DFT results

- Mg3PSb (#156): RPBE V/N 24 A^3/atom
- MoReO5 (#9), -2% biaxial strain in the (100) plane: DFT (PBE) computed band gap 0.0 eV
- Nb3TaC2N2 (#25), -1.5% biaxial strain in the (100) plane: DFT (PBE) (remark: doubtful: the k-mesh, or the interpolation on it, may be too coarse) average DOS within approximately ±0.2 eV of the Fermi level 0.446 states/eV per atom
- SnZnCdO4 (#26), at 16 GPa: MACE-MPA-0+D3(BJ) (machine-learned potential) V/N 11 A^3/atom
- MnTiSr2O6 (#123): DFT (PBE) (remark: not the ground state) V/N 12 A^3/atom
- BVO4 (#65), at 15 GPa: r2SCAN meta-GGA average DOS within approximately ±0.2 eV of the Fermi level 0.097 states/eV per atom
- CuLiO (#67): MACE-MPA-0 (machine-learned potential) G_H 14.57 GPa, aggregate Young's modulus Y (VRH) 40.90 GPa, Poisson's ratio (Voigt–Reuss–Hill average) 0.404, aggregate compressional wave velocity V_P 4.955 km/s, transverse sound velocity v_t of the polycrystalline aggregate 1.988 km/s, Debye temperature from elastic constants 285.2 K
- Ta2NbTi2C5 (#12), +1.5% biaxial strain in the (100) plane: DFT (PBE) average DOS within approximately ±0.2 eV of the Fermi level 0.340 states/eV per atom, strain energy per atom 8.579 meV per atom, mean in-plane stress (negative in compression) 8.774 GPa
- GeSi2O6 (C2), -1.2% uniaxial strain along [001]: DFT (PBEsol) electron effective mass 0.52 m_0
- Ga4Mn (#229): rSCAN magnetic moment 0.0 μ_B/atom
- γ-CuTi (#129), at 4 GPa: DFT (PBE) average DOS within approximately ±0.2 eV of the Fermi level 0.602 states/eV per atom, Fermi-surface average of v_F 3.772 10⁵ m/s
- Ta2Mn2O7 (#227), spins alternating (001) planes: HSE06 hybrid DFT computed band gap 3.5 eV